DFT results

According to mBEEF, a (110) slab of Ti₂Te (space group I4/mmm) (t_film = 12.3 Å) (remark: doubtful: it includes the strain energy of another functional's geometry) has a surface energy per unit area of 1.1 J/m2. According to GGA-PBEsol, a (010) slab of La₂CoMnO₆ (space group P2₁/c) (t_film = 5.4 Å) has a surface energy per unit area of 1.2 J/m2. According to LDA, a (001) slab of Zr₂NiCu (space group P2₁/m) (t_film = 17.8 Å) (remark: doubtful: it includes the strain energy of another functional's geometry) has a surface energy per unit area of 2.3 J/m2. At the r2SCAN+rVV10+SOC level, a (010) slab of Pb₄SnS₂Se₃ (space group Cm) (t_film = 4.2 Å) (remark: doubtful: it includes the strain energy of another functional's geometry) shows a surface energy per unit area of 0.3 J/m2. At the r²SCAN level, a (111) slab of Ni₆BSn₂ (space group Fm3̄m) (t_film = 17.4 Å) shows a surface energy per unit area of 1.3 J/m2. According to LDA, a (100) slab of ScIn₃AlN₅ (space group Imm2) (t_film = 3.4 Å) (remark: doubtful: it includes the strain energy of another functional's geometry) has a surface energy per unit area of 1.3 J/m2. According to r2SCAN+D3(BJ), the (11-20) surface of K3Cl2I (space group P-3m1) (9.2 Å film) has a surface energy per unit area of 0.3 J/m2. At the OFR2 level, a (101̄1) slab of CaHfO₃ (space group R3̄) (t_film = 9.1 Å) (remark: doubtful: it includes the strain energy of another functional's geometry) shows a surface energy per unit area of 1.4 J/m2. At the GGA-PBEsol level, a (101̄0) slab of CoAuCuSn₃ (space group P3̄m1) (t_film = 3.5 Å) shows a surface energy per unit area of 1.0 J/m2. According to PET-MAD-S 1.6 (machine-learned potential), the (001) surface of TiAl (space group I41/amd) (13.1 Å film) has a surface energy per unit area of 1.7 J/m2. At the GGA-PBEsol level, a (112̄0) slab of Sc₄C₂F (space group R3̄m) (t_film = 4.9 Å) shows a surface energy per unit area of 1.9 J/m2. According to MACE-MPA-0 (machine-learned potential), a (100) slab of Ag₂In₃ (space group C2/m) (t_film = 13.5 Å) has a surface energy per unit area of 0.4 J/m2.